{"compound": "W/o-Hf0.5Zr0.5O2/W stack in short circuit ((001)-oriented Pca2_1 film, (110)-oriented metal)", "system": "8 cation planes thick, ordered alloy, bcc W strained to fit the film, abrupt single-domain model, polarization counted from cubic fluorite, with Mo in place of the metal of the electrode's first plane at its top interface, polarized toward the top interface, at the interface that the polarization points away from", "method": "r2SCAN+rVV10", "remark": "not checked against measurements", "Hf(film)–W(electrode) contacts per unit interface area [per nm²]": 15.1, "d_min(Hf_film–W_electrode) [Å]": 2.94, "mean separation of film Hf and electrode W atoms in contact across the interface [Å]": 3.51}